Calculated properties

Crystal	Case	Theory	Remark	Result
bare Nb(110)	ordered monolayer of the thiol C6H6S (R-SH → RS* + ½ H2, R = phenyl)	r2SCAN+rVV10 on rev-vdW-DF2 geometries	this kind of calculation missed its lab check; at one density or more, a ring has leant over, and binds through its carbons	molecular areal density of lowest energy per molecule (candidates 3.72, 4.34 and 5.21) 3.72 molecules/nm²
clean Ag(111)	ordered monolayer of the carboxylic acid C7H6O2 (R-COOH → RCOO* + ½ H2, R = phenyl)	rev-vdW-DF2	this kind of calculation missed its lab check	molecular areal density of lowest energy per molecule (candidates 3.47, 3.97 and 4.63) 4.63 molecules/nm²
clean Pt(111)	ordered monolayer of the phosphonic acid C2H7O3P (R-PO(OH)2 → RPO3H* + ½ H2, R = ethyl)	rev-vdW-DF2	this kind of calculation missed its lab check; at one density or more, includes a rearrangement of the surface	molecular areal density of lowest energy per molecule (candidates 3.75, 4.28 and 5) 3.75 molecules/nm²
pristine (110) surface of rutile SnO2	ordered monolayer of the thiol C6H5F9S (R-SH → RS* + H*, R = 1H,1H,2H,2H-perfluorohexyl, H* on a surface anion)	rev-vdW-DF2	this kind of calculation missed its lab check; sensitive to the slab's thickness	molecular areal density of lowest energy per molecule (candidates 1.86, 2.33 and 3.11) 1.86 molecules/nm²
bare Ni(111)	ordered monolayer of the phosphonic acid C18H39O3P (R-PO(OH)2 → RPO3* + H2, R = octadecyl)	r2SCAN+rVV10 on rev-vdW-DF2 geometries	this kind of calculation missed its lab check	molecular areal density of lowest energy per molecule (candidates 3.21, 3.85 and 4.81) 4.81 molecules/nm²
bare NiAl(110)	ordered monolayer of the thiol C12H23F3S (R-SH → RS* + ½ H2, R = 12,12,12-trifluorododecyl)	r2SCAN+rVV10 on rev-vdW-DF2 geometries	this kind of calculation missed its lab check	molecular areal density of lowest energy per molecule (candidates 2.89, 3.46 and 4.33) 2.89 molecules/nm²
bare Cu(100)	ordered monolayer of the carboxylic acid C8H8O2 (R-COOH → RCOO* + ½ H2, R = benzyl)	BEEF-vdW on rev-vdW-DF2 geometries	this kind of calculation missed its lab check	molecular areal density of lowest energy per molecule (candidates 3.94, 4.51 and 5.26) 3.94 molecules/nm²
unpassivated tetragonal W2N(001) slab with the β-Mo2N structure	ordered monolayer of the carboxylic acid C19H38O2 (R-COOH → RCOO* + ½ H2, R = octadecyl)	BEEF-vdW on rev-vdW-DF2 geometries	this kind of calculation missed its lab check	most favorable packing density by energy per molecule (3.64 or 5.46) 3.64 molecules/nm²
(001) face of bare monoclinic HfO2	ordered monolayer of the carboxylic acid C12H22O2 (R-COOH → RCOO* + H*, R = undec-10-enyl, H* on a surface anion)	r2SCAN+rVV10 on rev-vdW-DF2 geometries	this kind of calculation missed its lab check; at one density or more, includes a rearrangement of the surface	most favorable packing density by energy per molecule (2.53 or 3.79) 2.53 molecules/nm²
pristine (110) surface of rutile GeO2	ordered monolayer of the amine C6H7N (R-NH2 → RNH2*, R = phenyl)	BEEF-vdW on rev-vdW-DF2 geometries	this kind of calculation missed its lab check; sensitive to the slab's thickness; at one density or more, not every molecule is bonded to the surface	molecular areal density of lowest energy per molecule (candidates 2.8, 3.74 and 4.2) 2.80 molecules/nm²
clean Al(111)	ordered monolayer of the alcohol C8H18O (R-OH → RO* + ½ H2, R = octyl)	optB88-vdW on rev-vdW-DF2 geometries	this kind of calculation missed its lab check	molecular areal density of lowest energy per molecule (candidates 3.63, 4.15 and 4.84) 3.63 molecules/nm²
bare tetragonal SrTiO3(001), SrO-ended	ordered monolayer of the alcohol C8H18O (R-OH → RO* + H*, R = octyl, H* on a surface anion)	BEEF-vdW on rev-vdW-DF2 geometries	this kind of calculation missed its lab check	most favorable packing density by energy per molecule (3.3 or 4.95) 3.30 molecules/nm²
bare Re(0001)	ordered monolayer of the phosphonic acid C6H7O3P (R-PO(OH)2 → RPO3H* + ½ H2, R = phenyl)	rev-vdW-DF2	this kind of calculation missed its lab check	molecular areal density of lowest energy per molecule (candidates 3.81, 4.36 and 5.08) 5.08 molecules/nm²
clean Rh(111)	ordered monolayer of the carboxylic acid C7H5F9O2 (R-COOH → RCOO* + ½ H2, R = 1H,1H,2H,2H-perfluorohexyl)	BEEF-vdW on rev-vdW-DF2 geometries	this kind of calculation missed its lab check	molecular areal density of lowest energy per molecule (candidates 2.3, 2.68 and 3.22) 2.68 molecules/nm²
bare WC(0001), ending in W	ordered monolayer of the amine C8H19N (R-NH2 → RNH2*, R = octyl)	r2SCAN+rVV10 on rev-vdW-DF2 geometries	this kind of calculation missed its lab check	molecular areal density of lowest energy per molecule (candidates 3.9, 4.55 and 5.47) 3.90 molecules/nm²
clean Ir(111)	ordered monolayer of the alcohol C18H38O (R-OH → RO* + ½ H2, R = octadecyl)	optB88-vdW on rev-vdW-DF2 geometries	this kind of calculation missed its lab check	molecular areal density of lowest energy per molecule (candidates 3.93, 4.49 and 5.24) 3.93 molecules/nm²